DFT results

Within PBEsol, the band of the antisymmetric Si-O stretch of O bonded to two Si (the 3rd highest in wavenumber of 3 such; one mode per cell) on amorphous SiO2 with 2.1 OSiMe3 and 2.1 OH per nm² (1.5 nm² cell) (remark: one small patch, and a learned potential made the glass) is found to have a mean length of the stretching bonds of 1.644 Å. Within rev-vdW-DF2, the band of the symmetric N-H stretch of NH2 bonded to Si (one mode per cell) at the reacting site before the step N-MoF5* + N2H4 → N-MoF4(NHNH2)* + HF (earlier: MoF6 binds at N-H and loses F as HF; one surface proton had also moved) on β-phase Si3N4 (0001) surface with areal densities of 6.0 NH2/nm² and 6.0 NH/nm² (slab model with a cell area of 1.5 nm²) is found to have a mean length of the stretching bonds of 1.021 Å. The band of the O-H stretch of OH bonded to two Hf (one mode per cell) at the reacting site after the step O-H* + HfBr4 → O-HfBr3* + HBr on hydroxylated m-HfO2(-111) with 2.3 terminal and 2.3 bridging OH groups per nm² (slab model with a cell area of 1.3 nm²) was studied in PBEsol (remark: the product may have lower forms), where its mean length of the stretching bonds equals 0.974 Å. Within rev-vdW-DF2, the band of the Si-H stretch of SiH2 bonded to Ge and Si (2 modes per cell) at the reacting site after the step Si2H6(g) → Si2H5* + H* (at two bonded surface atoms (bare Ge and bare Ge)) on Si(110) with adsorbed H covering the rest of the surface (slab model with a cell area of 1.3 nm²) (remark: the product may have lower forms) is found to have a mean length of the stretching bonds of 1.504 Å. The band of the antisymmetric N-H stretch of weakly hydrogen-bonded NH2 bonded to Al (3 modes per cell) at the reacting site after the step N-H* + HfCl4 → N-HfCl3* + HCl on AlN(10-10) with NH2 and H coadsorbed one per site on all first-layer Al and N atoms respectively (slab model with a cell area of 0.9 nm²) was studied in rev-vdW-DF2 (remark: the product may have lower forms), where its mean length of the stretching bonds equals 1.023 Å. Within rev-vdW-DF2, the band of the Mo-O stretch of O bonded to Mo and Ru (one mode per cell) at the reacting site after the step MoOCl4 → MoOCl3* + Cl* on bare Ru(0001) (1.0 nm² cell) (remark: the product may have lower forms) is found to have a mean length of the stretching bonds of 1.789 Å. Within PBEsol, the band of the antisymmetric Hf-Cl stretch of Cl bonded to Hf (2 modes per cell) at the reacting site after the step Ge-H* + HfCl4 → Ge-HfCl3* + HCl on H-terminated Ge(100)-(2×1) (one H per dimer atom) (slab model with a cell area of 1.3 nm²) (remark: the product may have lower forms) is found to have a mean length of the stretching bonds of 2.298 Å. The band of the O-H stretch of OH bonded to two Al (mixed with the O-H stretch of weakly hydrogen-bonded OH bonded to two Al; one mode per cell) at the reacting site after the step O-H* + SiH2Cl2 → O-SiH2Cl* + HCl on hydroxylated α-Al2O3(0001), with 15.3 bridging OH per nm² (1.4 nm² cell) was studied in r2SCAN+rVV10 (remark: the product may have lower forms), where its mean length of the stretching bonds equals 0.959 Å, its Cartesian force constant between the bond's two atoms (along the bond) equals 49.2 eV/Å² and its share of the named motion in the band equals 51 %.